Calculated properties

We ran ωB97M-V//ωB97X-D3(BJ) on cleavage of free YHCl₂⁺ into YCl₂ and H with the charge retained on the H fragment (remark: not checked against measurements) and found that its 0 K dissociation energy is 7.01 eV.

When an isolated pair of neutral Ar and Cd atoms (lowest electronic state found, relative to the separate atoms) is calculated with scalar-relativistic ωB97M-V (remark: not checked against measurements), the pair potential V(r) at r = 0.7 Å is 544.7 eV, the pair potential V(r) at r = 0.8 Å is 326.2 eV, the pair potential V(r) at r = 0.9 Å is 203.4 eV, the pair potential V(r) at r = 1 Å is 132.5 eV, the pair potential V(r) at r = 1.1 Å is 89.14 eV and the pair potential V(r) at r = 1.2 Å is 61.16 eV.

We ran LAK on r2SCAN geometries on an O atom (bonded to 2 In and 2 Zn; 3.25 Å from the defect) at an O vacancy holding one H (charge -1; as H on metal; the missing O was bonded to 2 In, 1 Ga and 1 Zn; nearest metals Zn at 1.7 Å, Ga at 1.7 Å, In at 2.0 Å, In at 2.3 Å and Zn at 3.2 Å) in non-crystalline InGaZnO₄ formed by cooling at 3 kelvin per picosecond (remark: such values missed their lab check; a learned potential made the glass; it may ionize in a larger cell; metals trap two of the electrons, and in HSE06 such forms are almost never as stable as charge +1) and found that its ¹⁷O QCC (C_Q) is 2.78 MHz.

We ran one-shot HSE06 on r2SCAN+rVV10 orbitals and geometries on a free-standing slab model of the (011) surface of polar orthorhombic Pmn2_1 HfO₂ containing 5 cation layers (indexed on a 3.4 × 5.1 × 3.8 Å cell, with 1 × (OH⁻ added on the positive face and H⁺ added on the negative face) per 43 Å² cell, faces named by its polarization as cut) (remark: not checked against measurements; the film left that phase as it relaxed, and what it became depends on the search) and found that its slab energy in excess of the bulk crystal and free H₂O at 0 K, divided by the total area of both surfaces is 0.830 J m-2 and its E − E_ref (ref.: bulk monoclinic P21/c with isolated H₂O at 0 K) is 361.1 meV per cation.

We ran harmonic transition-state theory on rev-vdW-DF2 on *COH → *CO + *H over Mo(110) (remark: this method missed its lab check on barriers) and found that its log10 of the forward rate constant in s⁻¹ at 200 °C is 5.3, its log10 of the forward rate constant in s⁻¹ at 300 °C is 6.7, its log10 of the forward rate constant in s⁻¹ at 400 °C is 7.6 and its log10 of the reverse rate coefficient in s⁻¹ per surface site at 300 °C, for unit coverages of the reacting species is -1.7.

When CH₃CH₂C(O)CHCHCHCH* + O* → CH₃CH₂C(O)CHCHCHC* + OH* on Ru(0001) is calculated with optB88-vdW//rev-vdW-DF2 (remark: not checked against measurements), the energy of reaction with all species adsorbed separately is 0.42 eV.

We ran DFT (r2SCAN) on Y on Si's site in 4H-SiC (P63mc) (in its lowest form at each charge) (remark: not checked against measurements) and found that its defect relaxation volume for q = 0 is 14.1 Å³, its slope of the defect formation energy versus biaxial strain in the (001) plane (tensile positive) for charge state 0 is -419 meV/%, its strain sensitivity of the defect formation energy under [100] uniaxial tensile stress, signed minimum over orientations (q = 0) is -173 meV/% and its strain derivative of the defect formation energy for uniaxial stress along [100] (tensile strain positive), charge state 0, maximum over defect orientations is -156 meV/%.

We ran DD-PBE0 on O at an interstitial site in amorphous In-Ga-Zn oxide (In:Ga:Zn = 4:2:3 at. ratio) (at a site where it rests at charge 0 as a peroxide ion, with O bonded to Ga at 1.96 Å, Zn at 2.07 Å, and O bonded to Zn at 2.19 Å, In at 2.29 Å, In at 2.37 Å) (remark: a learned potential made the glass; not checked against measurements, and a related check on crystals missed; one site in one model) and found that its (0/−2) level's depth below the conduction band minimum is 0.80 eV and its (0/−2) level relative to the valence band maximum is 2.30 eV.